Task: estimate the DFT-LDA result for Cs2Sb2TeSe3 (space group P1, no. 1) (remark: doubtful: it includes the strain energy of another functional's geometry).
Answer: formation energy -0.64 eV/atom

Task: estimate the HSE06 hybrid DFT result for ScIrRu2 (space group P4/mmm, no. 123).
Answer: computed band gap 0.00 eV

Q: What does DFT (PBEsol) give for orthorhombic tungsten trioxide (space group Pbcn, no. 60) (+3.6% uniaxial strain along [001], other dimensions held) (remark: doubtful: the cell isn't fully relaxed)?
A: The hole mass (harmonic mean over directions) is 1.702 m_e, the energy relative to the unstrained cell is 4.774 meV/atom and the uniaxial stress, positive in tension is 3.561 GPa.

Q: What does PET-OMat-S (machine-learned potential) give for Fe6GaTl (space group P4/mmm, no. 123)?
A: The shear modulus (Hill average) is 56.30 GPa, the Young's modulus (Hill average) is 146.2 GPa, the elastic constant C11 is 159.4 GPa, the elastic constant C12 is 103.0 GPa, the elastic constant C13 is 103.6 GPa and the elastic constant C33 is 150.5 GPa.

Task: estimate the DFT (PBEsol) result for KNaTlPO4 (space group I-4, no. 82).
Answer: formation energy -1.97 eV/atom

Q: What does HSE06 hybrid DFT give for Sr2PtH4 (space group I4/mmm, no. 139)?
A: The computed smallest direct gap is 1.876 eV.

Q: What does PET-OMAD-S (machine-learned potential) give for TiAu6Sn (space group C2/m, no. 12)?
A: The lowest optical phonon at the zone centre (negative if imaginary) is 48.36 cm⁻¹.

Q: What does SCAN+rVV10 give for InGa4PSb4 (space group I-4, no. 82) (remark: doubtful: the gap is so narrow that the bands may be inverted)?
A: The mean electron effective mass is 0.02 m_e.

Q: What does DFT (PBEsol) give for TaFe4Zn (space group F-43m, no. 216)?
A: The bulk modulus is 219 GPa.

Task: estimate the rev-vdW-DF2 result for molybdenum hexafluoride (space group Im-3m, no. 229) (at 6 GPa) (remark: without LO-TO splitting).
Answer: highest zone-center phonon frequency 791 cm-1

Task: estimate the SCAN result for Sn2Ge2SSe3 (space group I4/mmm, no. 139).
Answer: formation energy -0.24 eV/atom

Task: estimate the PBEsol+D3 result for CsKTeF6 (space group P312, no. 149) (+2.4% shear strain between [0001] and [11-20]).
Answer: computed band gap 4.10 eV

Q: What does PBEsol+D3(BJ) give for Ca2Al2Se5 (space group P-3m1, no. 164)?
A: The formation energy is -1.34 eV/atom.

Q: What does r2SCAN meta-GGA give for Sc2Mn2Ga2C (space group C2/m, no. 12)?
A: The density of states within about 0.2 eV of the Fermi level is 0.470 states/eV per atom.

Q: What does r2SCAN meta-GGA give for Hg2Cd3S3Se2 (space group Imm2, no. 44)?
A: The formation energy is -0.54 eV/atom.

Q: What does DFT (PBEsol) give for Ni4FeAl5 (space group P4/mmm, no. 123)?
A: The formation energy is -0.63 eV/atom.